DFT results

Q³ α-cristobalite SiO2(101) surface (4.9 SiOH nm⁻²), band of the antisymmetric C-H stretch of CH2 bonded to C and O (one mode per cell) at the reacting site after the step O-H* + SiMe3(OEt) → O-SiMe2(OEt)* + CH4, cell covering 1.6 square nanometres
functional: rev-vdW-DF2
remark: the product may have lower forms
d_avg of the bonds involved in the stretching mode: 1.105 angstrom

free-standing (001) slab of polar orthorhombic (Pca21) ZrO2 with 6 cation layers, polar direction c, 1×2 lateral cell, positive face capped with 2 OH⁻ and negative face with 2 H⁺, 1 Be atoms on the Zr sublattice and 1 vacant O site per 53 Å² cell, dopants confined to the outermost cation layer of the positive-polarity face
functional: r2SCAN on r2SCAN+rVV10 geometries
remark: the same calculation in r2SCAN+rVV10 missed its lab check; includes a lasting rearrangement of the host; includes a rearrangement of a face with the dopants in the middle
Be segregation energy relative to the film center, negative when favorable: -0.542 eV per Be